{"formula": "amorphous SiO2 with 4.1 × 10¹⁴ OH groups/cm²", "case": "reaction O-H* + O-Mg(EtCp)* → (O)2Mg* + EtCpH (later ligand exchange; following O-H* + Mg(EtCp)2 → O-Mg(EtCp)* + EtCpH; the grafted Mg is bonded to one O and one OH of the surface), cell area 1.45 nm²", "xc": "HSE06-D3(BJ)//r²SCAN+rVV10", "remark": "not checked against measurements; one patch of a glass that a learned potential made", "reaction energy ΔE with the products at infinite separation [eV]": 2.24, "reaction energy to the separated products, at the best site found [eV]": 1.80, "surface reaction energy before desorption of the gaseous product [eV]": 0.15, "energy change on desorption of the product molecule (adsorbed → gas) [eV]": 2.09}
{"formula": "bulk diffusion of C in Ru", "xc": "RPBE+D4", "remark": "the same calculation in r2SCAN missed its lab check", "ΔE_sub of C relative to the most stable C state there [eV]": 2.34, "energy of interstitial C above the most favourable C configuration there [eV]": 0.00}
{"formula": "InGaZnO4 glass", "case": "reaction Ga-O + NH3 → Ga-NH2 + H-O of one molecule with one Ga-O bond, d(Ga–O) = 1.84 Å, chosen as typical, attacked GaO_4 site, leaving O coordinated by 2 Ga and 1 Zn (118°, 122° to the bond), molecule beside the bond, unreacted", "xc": "r²SCAN+rVV10", "remark": "a learned potential made the glass; other bonds change too", "distance of the departing oxygen atom from the attacked gallium atom [angstrom]": 1.84, "distance from the molecule-derived N to the attacked Ga site [angstrom]": 3.35, "internuclear distance r from the transferred H to the N of the attacking molecule [angstrom]": 1.02, "O(leaving)–H(transferred) distance [angstrom]": 2.30}
{"formula": "(10-10) face of GaN whose topmost Ga atoms each carry one NH2 and whose topmost N atoms each carry one H", "case": "band of the antisymmetric N-H stretch of hydrogen-bonded NH2 bonded to Ga (one mode per cell) at the reacting site after the step N-H* + SiMe3(NMe2) → N-SiMe3* + HNMe2, 1.0 nm² surface cell", "xc": "r²SCAN+rVV10", "remark": "not checked against measurements; the product may have lower forms", "IR intensity per cell with the field normal to the surface [km/mol]": 3.4}
{"formula": "pristine NiSi(010) in the Pnma setting with b as the smallest lattice parameter", "case": "surface Si atom (bonded to 4 Ni and Si, and to N of the adsorbate; 0.1 Å above the adsorbate-free surface's top heavy atom; one of 3 alike) beside reacted Sn(NMe2)4 (split into C6H18N3Sn (on Ni and Si) and C2H6N (on Si)), coverage 0.44 × 10¹⁴ cm⁻²", "xc": "r²SCAN+rVV10", "remark": "the thin slab distorts; the surface is metastable, as it has a lower form; other products may be lower", "smallest bonded Si–Ni distance [angstrom]": 2.24, "distance from Si to its farthest bonded Ni neighbor [angstrom]": 2.42, "length of the Si–Si bond [angstrom]": 2.46, "Si(surface)-N(adsorbate) bond distance [angstrom]": 1.89}
{"formula": "a-HfO2 surface at a coverage of 6.7 OH/nm²", "case": "band of the bend of OH bonded to two Hf (the 2nd highest in wavenumber of 3 such; one mode per cell) at the reacting site before the step O-H* + SiMe3(NMe2) → O-SiMe3* + HNMe2, 1.2 nm² surface cell", "xc": "rev-vdW-DF2", "remark": "not checked against measurements; one small patch, and a learned potential made the glass", "IR intensity per cell with the field normal to the surface [km/mol]": 1.1}
{"formula": "zirconium disilicide", "sg": "Cmcm", "case": "unsupported 0.55-nm-thick nanosheet with (001) faces, made, thickness of 3 atomic planes", "xc": "PBEsol + non-self-consistent spin-orbit coupling on rescaled r²SCAN geometries", "electronic density of states at the Fermi energy, N(E_F) [states/(eV atom)]": 0.491}
{"formula": "aqueous cleavage of the Si-N bond of Si(NH2)3-N(SiH3)2 (a cluster model of silicon nitride) by H2O2 with its O-O bond intact", "case": "3 extra explicit H2O, [etchant] = 1 M, associative pathway", "xc": "ωB97M-V/C-PCM//B3LYP-D4", "remark": "this method missed its lab check; the change with temperature is unreliable; probably overstates the barrier, as another protonated group would leave first; rough, as its top isn't a saddle; ωB97M-V's Si-N barriers are far below those from measured etch rates", "log10 of the per-bond transition state theory rate in s⁻¹ at 80 °C in 1 M etchant": 0.5}